DFT-PBEsol gives BiSnAg (I4mm, No. 107) a DOS within ~0.2 eV of EF of 0.422 states/eV per atom, a Hill-averaged shear modulus GH of 10.79 GPa, a Young's modulus (Voigt–Reuss–Hill average) of 30.62 GPa, a C11 of 82.85 GPa, a C12 of 57.76 GPa and a C13 of 55.38 GPa. DFT-PBEsol predicts that the (100) Ag2Pd5Zr surface (I4/mmm, No. 139) (6.0 Å film) has a workfunction of 4.7 eV. SOGGA predicts that a (11-20) thin film of AlZn4Pt2Si (about 10 Å thick (on the ordered crystal's own axes)) has a workfunction of 4.7 eV. MVS predicts that the (100) surface of TiVAl2 (I4/mmm) (11.6 Å film) has a DOS within ~0.2 eV of EF of 0.627 states/eV per atom.